First-principles data

With r2SCAN meta-GGA, we obtain for Ga4NPAs2 (P3m1, no. 156) a V/N of 19 Å^3/atom.
With HSE06 hybrid DFT, we obtain for Sc5CuSe6S2 (R3m) (+1% biaxial strain in the (0001) plane) a V/N of 24 Å^3/atom.
Calculations on Ru2Ni4CoSi4 (P3m1, no. 156) with PET-OMat-S (machine-learned potential) yield a lowest optical phonon frequency at Γ (imaginary shown as negative) of 53.57 1/cm.
Calculations on VNa2CsSe4 (I-42m, no. 121) with PET-MAD-S 1.6+D3(BJ) (machine-learned potential) yield a ΔEf of -1.1 eV atom⁻¹.
Calculations on Bi2Al2Te3S3 (Pm) with r²SCAN+rVV10 yield a direction-averaged hole mass mh (harmonic mean) of 0.466 m_e.
Calculations on NaHS (sodium sulfhydrate) (Pmc2_1, no. 26) with DFT (PBEsol) yield a lowest optical phonon frequency at Γ (imaginary shown as negative) of 20.30 1/cm, a ⟨ε∞⟩ of 2.671 and a n∞ (orientational average) of 1.634.
With HSE06 hybrid DFT, we obtain for RuNb7 (Im-3m, no. 229) (ε_[001] = +1.5%, uniaxial) a computed VBM–CBM gap of 0.0 eV.
With BEEF-vdW, we obtain for AgLa4Se7 (C2/m, no. 12) (remark: doubtful: it includes the strain energy of another functional's geometry) a ΔEf of -1.6 eV atom⁻¹.
Calculations on Cs2BaZn2Se4 (C2/m) with BEEF-vdW yield a lowest optical phonon frequency at Γ (imaginary shown as negative) of 33.04 1/cm.
Calculations on Co2Zr2Sc3 (C2/m, no. 12) (at a pressure of 12 GPa) with r2SCAN meta-GGA yield a density of electronic states g(E) within roughly 0.2 eV on either side of the Fermi level of 0.945 states/eV per atom.
Calculations on RuSr2BaSb2O6 (P3m1, no. 156) ((0001) biaxial strain, ε = +1%) with r2SCAN meta-GGA yield a (0001) out-of-plane strain of -0.495 %.
Calculations on Mn4WTi (P-3m1, no. 164) with MACE-MPA-0 (machine-learned potential) yield a Hill-averaged shear modulus GH of 66.19 GPa, a Hill Young's modulus EH of 178.7 GPa, a single-crystal elastic constant C11 of 294.5 GPa, a single-crystal elastic constant C12 of 154.2 GPa, a single-crystal elastic constant C13 of 149.6 GPa and a single-crystal elastic constant C33 of 293.4 GPa.